DFT results

crystal  space group  system  functional  remark  result
Ti–O bond scission in aqueous Ti(OH)3-OTi(OH)3, a molecular model of TiO2, by H2O with the aid of NH3  -  reactants plus 3 explicit H2O, etchant conc. 1 M, hydrolysis route  r2SCAN-D4/SMD//B3LYP-D4  this method missed its lab check; includes the metal's uptake of water; the metal may hold too few waters; forms with a further bridge, which can be much lower, were left out  ΔG(separated reactants → TS) at 25 °C for Ti–O rupture 15.8 kJ/mol
cristobalite-like germanium diselenide  I-42d  substitutional Sc on the Ge site  DD-RSH-CAM  less sure for a partly filled d or f shell; this method missed its lab check  trap level Et − Ev (-1/+1) 0.71 eV; trap depth Ec − Et (-1/+1) 2.14 eV
a free-standing (110) film of 6 cation layers cut from rutile (P42/mnm) SnO2  -  2×1 cell, bare, doped with 2 In for Sn and 1 O vacancy per 43 Å² cell, dopants in the middle layers  r2SCAN+rVV10  not checked against measurements  solution energy (taking up bixbyite In2O3 and giving off rutile SnO2) 1.217 eV per In; absolute value of the change in the vacuum potential jump on dopant incorporation 0.01 eV
amorphous In-Zn oxide (In:Zn = 5:1)  -  In atom (neighbours O at 2.09, 2.13, 2.18, 2.18 and 2.18 Å; H at 1.87 Å; nearest metal In at 3.13 Å; 1.87 Å from the defect) at an O vacancy with one H 3.7 Å away (charge -1; as H on metal; the missing O was bonded to 3 In; the metals nearest to the vacant site are In at 1.9 Å, In at 2.0 Å, In at 2.4 Å, In at 2.7 Å and Zn at 4.0 Å)  r²SCAN  such values missed their lab check, which had only other elements; a learned potential made the glass; the structure isn't a minimum in HSE06; it may ionize in a larger cell; metals trap two of the electrons, and in HSE06 such forms are almost never as stable as charge +1  ¹¹⁵In nuclear quadrupole coupling constant (C_Q) 152 MHz; quadrupole asymmetry parameter η 0.78
Ti diffusion along the coincidence interface of Ir(111) with Si-terminated 3C-SiC(111)  -  4:3 surface unit cells, twist angle 30°, in-plane strain in SiC of 1.9% and 1.9%  RPBE  the same calculation in r2SCAN missed its lab check; an idealized interface  segregation energy relative to the most stable site in bulk Ir (negative = favourable) -0.18 eV
SiH3SiHSiH3 adsorbed on Si-terminated CoSi2(111) precovered with 4.0 (Cp) per nm²  -  1.49 nm² cell  rev-vdW-DF2  a bond is so stretched that an adsorbate may be little more than its pieces; the layer rearranges into a higher form than its reference, and a lower one may exist; the layer has a lower arrangement that the search missed  shortest Si_ads–Si_surf distance 2.31 Å; nearest-neighbour Si_ads–Co_surf distance 2.27 Å; nearest-neighbour H_ads–Co_surf distance 1.51 Å; maximum Si-H bond length within the adsorbate 1.50 Å; largest Si-Si bond length inside the adsorbate 2.60 Å
wurtzite gallium nitride  P6_3mc  pair made of substitutional Si on the Ga site and substitutional Be on the Ga site, charge 0, Cs symmetry, local vibrational mode: the 3rd highest of 9, mainly a stretch of N-Si  r²SCAN  may lie within the host's longitudinal optical band  modal KE fraction (N neighbour, 1.79 Å from defect Si) 0.53; fractional contribution of the defect's silicon atom to the kinetic energy of the mode 0.17; modal KE fraction (N neighbour, 1.76 Å from defect Si) 0.03; modal KE fraction (N neighbour, 1.80 Å from defect Si) 0.03; modal KE fraction (N neighbour, 1.77 Å from defect Be) 0.03
4H-silicon carbide  P6_3mc  pair made of substitutional N on the C site and C on the Si site, 4H polytype, charge -1, Cs symmetry, atom: the defect's N, with 3 Si as neighbours  HSE06 at r2SCAN's lattice  -  Einstein wavenumber ν̃_E in the stiffest direction with the remaining atoms held fixed 773 cm^-1
zinc blende GeSi  F-43m  substitutional W on the Ge site, ordered supercell, q = 0, 2 unpaired spins  r2SCAN + T-matrix  not checked against measurements; leaves out scattering by the defect's spin or reorientation; the real, disordered material conducts heat much less well  lowest frequency of resonant phonon scattering, identified from phase shifts, sharp or broad 2.3 THz
(001) surface of monoclinic WO3, bare at first, after ligand exchange of 5.5 O per nm² at a ratio of 2 F per O  -  surface area of 1.08 nm² per cell  r2SCAN+rVV10  a rebuilt layer, which a real surface needn't reach  mean net atomic charge (Bader) of added F with 1 W neighbors -0.60 e; mean F-W bond distance for added F coordinated to 1 W 1.855 Å
adsorbed TaI5 reacting with adsorbed H to give adsorbed TaI4 plus adsorbed HI on the Al-terminated (110) surface of Al3Ta precovered with 17.2 H per nm²  -  in-plane cell area 1.4 nm²  RPBE//rev-vdW-DF2  the surface itself rearranges; it may split as it lands; the barrier may be too high, as the path starts above the reactants' lowest state; the layer rearranges into a higher form than its reference, and a lower one may exist; the search may have missed a lower arrangement of the layer; may include a further rebuilding of the surface; the path's real top is probably higher; only an estimate, as no saddle converged  activation barrier with respect to the separately adsorbed reactants 3.26 eV
monoclinic zirconium dioxide  -  pair made of substitutional Mg on the Zr site and substitutional F on the O site, charge 0, spin 1/2, on the O site with 3 Zr at a mean 2.09 Å, about C1 symmetry, nucleus: O with 2 Zr at 2.01 to 2.02 Å and 1 Mg at 2.15 Å, 2.73 Å from the atom with the most spin  r2SCAN on HSE06 geometries  this charge is never the stable one; in a test radical the isotropic part was over 25% off the all-electron value  ¹⁷O A_iso -9.19 MHz; ¹⁷O anisotropic hfi parameter (A∥ − a)/2 -8.95 MHz
reaction Ni(tmeda)Cl2* → NiCl2* + tmeda* on Al/Ni-terminated NiAl(110) precovered with 6.1 Cl per nm²  -  1.64 nm² cell, tmeda: tetramethylethylenediamine  harmonic transition-state theory on r2SCAN+rVV10//rev-vdW-DF2  the same calculation in rev-vdW-DF2 missed its lab check on clean surfaces' barriers; the barrier may be too high, as the path starts above the reactants' lowest state; the search may have missed a lower arrangement of the layer; the path may rise further; only an estimate, as no saddle converged; may be too fast, as any rise to the separated fragments isn't counted; may be bound too weakly, as this method favours another spin  log10(kf/s⁻¹) at 200 °C 7.1; log10(kf/s⁻¹) at 300 °C 8.0; log10(kf/s⁻¹) at 400 °C 8.7
In-Ga-Zn oxide (amorphous, 1:2:1 metal atomic ratio)  -  O atom (bonded to 2 In and 1 Ga; 2.83 Å from the defect) at an O vacancy holding one H (charge +1; as H on metal; the missing O was bonded to 1 In and 2 Ga; nearest metals Ga at 1.8 Å, Ga at 2.2 Å, In at 3.3 Å, In at 3.4 Å and Ga at 3.5 Å)  LAK on r2SCAN geometries  such values missed their lab check; a learned potential made the glass  ¹⁷O quadrupolar coupling constant C_Q 5.48 MHz
isolated Ti adatom on Mo(110) under 1.5% biaxial tensile strain  -  -  GGA-PBEsol  the same calculation in r2SCAN+rVV10 missed its lab check on metal adatoms  E_ads (vs. isolated atom, negative = bound) -5.637 eV
alpha-aluminum oxide  R-3c  pair made of substitutional Y on the Al site and substitutional C on the Al site, charge 0, spin 1/2, about C1 symmetry, nucleus: O with 1 C at 1.38 Å and 3 Al at 1.95 to 2.18 Å, 1.38 Å from the atom with the most spin  HSE  -  ¹⁷O A-tensor eigenvalue of smallest magnitude 0.75 MHz; oxygen-17 hyperfine interaction tensor eigenvalue with the middle absolute value -1.90 MHz; ¹⁷O HFC principal value Aii (greatest in magnitude) -40.8 MHz; core correction A1c to the ¹⁷O Fermi-contact hyperfine coupling 8.11 MHz
rutile germania  -  substitutional W on the Ge site  r²SCAN  the spin is unsure  no. of unpaired e⁻ (charge +2) 0.0; no. of unpaired e⁻ (charge +1) 1
Zn at the Σ7 (321)[-111] symmetric tilt grain boundary in fcc Ir  -  one solute atom per 0.83 nm²  GGA-PBEsol  the same calculation in r2SCAN missed its lab check  lowest segregation energy, referenced to a substitutional site in bulk Ir (negative values favour segregation) -0.20 eV
bare r-TiO2(110) (rutile phase)  -  surface O atom (bonded to 2 Ti, and to Mo of the adsorbate; 0.1 Å above the adsorbate-free surface's top heavy atom) beside reacted MoO2Cl2 (split into ClMoO2 (on O and Ti) and Cl (on Ti)), 0.87 nm⁻² coverage  r2SCAN ΔSCF on r2SCAN+rVV10 geometries  its lab check passed, but had no case like this; other products may be lower  BE(O 1s) relative to E_vac of the surface prior to adsorption (single-line experimental calibration) 536.99 eV; O 1s BE shift from the substrate signal 0.93 eV; O 1s BE shift from the substrate line (initial-state part only) 0.63 eV; final-state relaxation term in BE(O 1s) − BE(substrate O 1s) 0.30 eV
single Ti adatom on F-terminated Si(111) (one F per surface Si atom)  -  -  HSE06//r2SCAN+rVV10  the same calculation in r2SCAN+rVV10 missed its lab check on barriers; the adatom is metastable, as it's lower once it enters or rearranges the surface; it may sink or react before it hops; the program warned about an electronic state; an idealized termination  lowest hopping diffusion barrier 0.394 eV
a-GaZnO (Ga:Zn = 2:1)  -  O atom (bonded to 3 Ga; to 2 Ga and 1 Zn without the defect; 2.90 Å from the defect) at an O vacancy holding one H (charge +1; as H on metal; the missing O was bonded to 3 Ga; nearest metals Ga at 1.6 Å, Ga at 2.2 Å, Ga at 2.7 Å, Zn at 3.2 Å and Ga at 3.5 Å)  r²SCAN  not checked against measurements; a learned potential made the glass; without the cell's charged background, about 0.2 eV higher per unit of positive charge; with the core hole its sign may differ  initial-state O 1s core-level binding energy shift relative to the O average in the defect-free film 0.19 eV; initial-state ΔBE(O 1s) vs. the same atom without the defect -0.11 eV
Mo_Cu substitution at the CSL Σ5 (310)[001] symmetric tilt boundary in θ CuAl2  -  solute concentration at the boundary of 1 atom/0.91 nm²  GGA-PBEsol  not checked against measurements; a lower, rearranged form isn't counted; may depend strongly on the coverage  minimum segregation energy over all sites, relative to a substitutional site in bulk CuAl2 (negative if bound) 0.03 eV
fluorinated wurtzite ZnO(10-10) with 11.9 F per nm²  -  surface Zn atom (bonded to 3 O and 2 F; 1.4 Å below the adsorbate-free surface's top heavy atom) beside intact adsorbed iPrOH, 0.75 nm⁻² coverage  HSE06 ΔSCF on r2SCAN+rVV10 geometries  its lab check passed, but had no case like this; the surface is metastable, as it has a lower form; its calibration, in a metal, may not carry over; a bond of the surface opens  BE(Zn 2p3/2) relative to E_vac of the surface prior to adsorption (single-line experimental calibration) 1028.29 eV
elementary step Al(C2H5)2(acac)(ads) → Al(C2H5)2(ads) + acac(ads) on Ni2Al3(10-11) with Al termination  -  acac: acetylacetonate  RPBE//rev-vdW-DF2  this method puts whole depositions too far uphill  ΔEr (each adsorbed species calculated separately) 0.34 eV